| compound | symmetry | system | theory | result |
|---|---|---|---|---|
| Be2HgZnSe4(010) | Cm | 9.7 Å film | r2SCAN+D3(BJ) | IP 5.8 eV |
| Y5Ir2Pb | Fmmm | - | PBEsol | density of electronic states g(E) within roughly 0.4 eV on either side of the Fermi level 0.941 states/eV per atom |